Task: estimate the r2SCAN ΔSCF on r2SCAN+rVV10 geometries result for a surface Sr atom (bonded to 8 O; 0.2 Å below the surface's top heavy atom; one of 8 alike) of bare tetragonal SrTiO3(001), SrO-ended (remark: its lab check passed, but had no case like this; the real surface's full reconstruction is left out).
Answer: XPS chemical shift of Sr 3d5/2 from the substrate component 0.87 eV, initial-state Sr 3d5/2 chemical shift referenced to the substrate signal 0.74 eV and final-state (screening) contribution to the Sr 3d5/2 binding energy shift from the substrate line 0.13 eV